Simulation summary

compound & system & theory & remark & result \\
\hline
4H-SiC(000-1) surface with every top C atom bearing one H, once 2.0 H/nm² have been adsorbed & in-plane supercell area: 0.98 nm2 & r2SCAN+rVV10 & a rebuilt layer, which a real surface needn't reach; on the hexagonally stacked one of this polytype's two terraces & Q$_{Bader}$ (mean) of added H bound to 1 Si -0.72 e; mean bonded H-Si interatomic distance, added H attached to 1 Si 1.498 Å \\
initially clean α-Al$_2$O$_3$(1-102) slab in which 1.6 oxygen atoms per nm² have each been exchanged for 2 Br & in-plane supercell area: 1.22 nm2 & r2SCAN+rVV10 & a rebuilt layer, which a real surface needn't reach & Q$_{Bader}$ (mean) of added Br bound to 2 Al -0.80 e; mean bonded Br-Al interatomic distance, added Br attached to 2 Al 2.526 Å \\
initially clean cubic TaN(100) after adsorption of 5.2 H atoms per nm² & in-plane supercell area: 0.77 nm2 & r2SCAN+rVV10 & r2SCAN+rVV10's magnetism here may be an artefact; the slab may be too thin; the starting surface has a lower form & Q$_{Bader}$ (mean) of added H bound to 1 Ta -0.46 e; mean bonded H-Ta interatomic distance, added H attached to 1 Ta 1.783 Å \\
initially bare Al(100), after adsorbing 18.9 N per nm² & 1.27 nm² cell & r2SCAN+rVV10 & a rebuilt layer, which a real surface needn't reach & average Bader charge of added N bonded to 4 Al, at least one of which lies more than 0.6 Å above it -2.50 e; mean N–Al bond distance for added N coordinated to 4 Al and lying more than 0.6 Å below at least one of them 1.915 Å \\
Br-adsorbed W(110) (θ = 4.7 Br/nm², initially adsorbate-free surface) & in-plane supercell area: 0.85 nm2 & r2SCAN+rVV10 & - & Q$_{Bader}$ (mean) of added Br bound to 3 W -0.54 e; mean bonded Br-W interatomic distance, added Br attached to 3 W 2.706 Å \\
rearranged form of bare C54-TiSi$_2$(001), after adsorbing 3.8 F per nm² & in-plane supercell area: 1.57 nm2 & r2SCAN+rVV10 & a rebuilt layer, which a real surface needn't reach & Q$_{Bader}$ (mean) of added F bound to 1 Ti -0.66 e; mean bonded F-Ti interatomic distance, added F attached to 1 Ti 1.784 Å \\
diamond(100)-(2×1), with one H on each dimer atom, after adsorbing 7.9 O per nm² & 1.01 nm² cell & r2SCAN+rVV10 & - & Bader charge averaged over added O bonded to 1 C and 1 H -1.19 e; average O–C bond distance of added O atoms bonded to 1 C and 1 H 1.414 Å; mean oxygen–hydrogen bond length for newly added oxygen bonded to 1 carbon and 1 hydrogen 0.982 Å \\
N-adsorbed Rh(100) (θ = 3.5 N/nm², initially adsorbate-free surface) & in-plane supercell area: 1.15 nm2 & r2SCAN+rVV10 & its electronic state is in doubt & Q$_{Bader}$ (mean) of added N bound to 4 Rh -0.83 e; mean bonded N-Rh interatomic distance, added N attached to 4 Rh 2.008 Å \\
(10-10) surface of GaN, capped with one NH$_2$ per top-layer Ga and one H per top-layer N, after uptake of 4.1 HF per nm² & in-plane supercell area: 0.99 nm2 & r2SCAN+rVV10 & - & Q$_{Bader}$ (mean) of added H bound to 1 N 0.38 e; mean bonded H-N interatomic distance, added H attached to 1 N 1.017 Å \\
reconstruction of the clean β-phase Si$_3$N$_4$ (0001) face, after HF adsorption (9.3 molecules nm⁻²) & in-plane supercell area: 1.50 nm2 & r2SCAN+rVV10 & a rebuilt layer, which a real surface needn't reach & Q$_{Bader}$ (mean) of added F bound to 1 Si -0.88 e; mean bonded F-Si interatomic distance, added F attached to 1 Si 1.593 Å \\